First-principles data

hybrid DFT (HSE06) run on BaMoRuAs2 in I-4m2 finished: computed band gap = 0.00 eV
hybrid DFT (HSE06) run on orthorhombic BaPbLu₄O₈ in No. 38, (001) biaxial strain, ε = +1.5% finished: computed band gap = 4.14 eV
GW (G0W0 from r2SCAN) run on cubic BaSrAgBi in No. 216, +4.5% (111) biaxial strain, out-of-plane dimension fixed finished: computed band gap = 0.47 eV
r2SCAN+D4 run on orthorhombic GaAl₃P₃Sb in No. 25 finished: computed band gap = 1.04 eV